Compound & Symmetry & Method & Remark & Result \\
\hline
Nb5Ir4Pt & P4/mmm & r²SCAN & metallic, and in good metals electrons carry most of the heat & bulk over shear modulus 2.41; longitudinal sound speed 5.29 km/s; transverse sound speed 2.73 km/s; mean sound speed 3.06 km/s; Debye temperature 362 K; minimum lattice thermal conductivity 0.95 W/(m K) \\
As$_{4}$K$_{5}$ & C2/m, monoclinic & r²SCAN+rVV10 & - & volume 31.4 Å³ per atom \\
AlNi$_{2}$Sr & R-3m, rhombohedral & r²SCAN & - & volume 19.7 Å³ per atom \\
B$_{2}$LuOs$_{3}$ & P6/mmm, hexagonal & r²SCAN & - & elastic constant (C11) 436 GPa; elastic constant (C12) 225 GPa; elastic constant (C13) 178 GPa; elastic constant (C33) 487 GPa; elastic constant (C44) 164 GPa \\
GeSrZn & P6$_{3}$/mmc, hexagonal & r²SCAN & - & permittivity at 633 nm (ε1) 10; permittivity at 633 nm (ε2) 23 \\
Fe(NO$_{3}$)$_{3}$·5H$_{2}$O & P-1, triclinic & r²SCAN+U+rVV10 & - & magnetisation 0.23 T \\
VFePd2 & P4/mmm & r²SCAN & - & net moment 0.19 μB per atom \\
BCuS$_{2}$ & I-42d, tetragonal & r²SCAN & - & mean Bader basin volume (Cu) 12.5 Å³; mean Bader basin volume (B) 3.9 Å³; mean Bader basin volume (S) 19.9 Å³ \\